At the PBEsol on HSE06 geometries level, As substituting for Si complexed with Mg substituting for Si in α-quartz SiO2 (charge 0, spin 1/2, about C1 symmetry, nucleus: O with 2 Si at 1.61 to 1.63 Å, 5.03 Å from the atom with the most spin) (remark: HSE06, which gave the structure, may spread the hole too far) shows an isotropic ¹⁷O hyperfine coupling a of -3.50 MHz, an axial ¹⁷O hyperfine coupling b (A∥ = a + 2b) of -7.21 MHz, a quadrupole coupling eQVzz/h of ¹⁷O of -4.85 MHz and a net spin on the atom (in its Voronoi cell) of 0.043 electrons.
At the PBEsol on HSE06 geometries level, P substituting for O in β-Ga2O3 [C2/m] (charge +2, spin 1/2, on the O site with 3 Ga at a mean 1.91 Å, about C1 symmetry, nucleus: O with 3 Ga at 1.84 to 1.99 Å, 2.87 Å from the atom with the most spin) (remark: this charge is never the stable one) shows an isotropic ¹⁷O hyperfine coupling a of -28.5 MHz, an axial ¹⁷O hyperfine coupling b (A∥ = a + 2b) of -9.45 MHz, a quadrupole coupling eQVzz/h of ¹⁷O of 5.39 MHz and a net spin on the atom (in its Voronoi cell) of 0.063 electrons.
According to DD-PBE0 on HSE06 geometries, S substituting for O in monoclinic HfO2 [P2_1/c] (charge +3, spin 1/2, on the O site with 3 Hf at a mean 2.08 Å, about C1 symmetry, nucleus: O with 3 Hf at 2.06 to 2.15 Å, 2.53 Å from the atom with the most spin) (remark: this charge is never the stable one) has an isotropic ¹⁷O hyperfine coupling a of -26.1 MHz, an axial ¹⁷O hyperfine coupling b (A∥ = a + 2b) of -14.4 MHz, a quadrupole coupling eQVzz/h of ¹⁷O of 1.29 MHz and a net spin on the atom (in its Voronoi cell) of 0.089 electrons.
According to PBEsol on HSE06 geometries, a vacancy of O next to a vacancy of O in alpha-quartz GeO2 [P3121] (charge +1, spin 1/2, about C1 symmetry, nucleus: O with 2 Ge at 1.73 to 1.77 Å, 3.55 Å from the atom with the most spin) (remark: this charge is never the stable one) has an isotropic ¹⁷O hyperfine coupling a of -20.2 MHz, an axial ¹⁷O hyperfine coupling b (A∥ = a + 2b) of -4.20 MHz, a quadrupole coupling eQVzz/h of ¹⁷O of -7.60 MHz and a net spin on the atom (in its Voronoi cell) of 0.026 electrons.